First-principles data

GGA-PBEsol gives polar orthorhombic (Pca21) Hf0.5Zr0.5O2 with Be on 3.12% of the cation sites and compensating vacancies on 1.56% of the O sites ((001) film at +2% biaxial strain, one quasi-random Zr16Hf15BeO63 cell, single domain, axis 1 the long one and 3 along the polarization as counted from fluorite) (remark: not checked against measurements) a stiffness matrix element C44 of 76 GPa, a stiffness matrix element C55 of 60 GPa and a stiffness matrix element C66 of 91 GPa.